{"formula": "In5AgY3", "sg": "P-62m, no. 189", "xc": "r2SCAN meta-GGA", "second-order elastic constant C11 [GPa]": 97.5, "second-order elastic constant C12 [GPa]": 58.9, "second-order elastic constant C13 [GPa]": 47.4, "second-order elastic constant C33 [GPa]": 113, "second-order elastic constant C44 [GPa]": 51.2}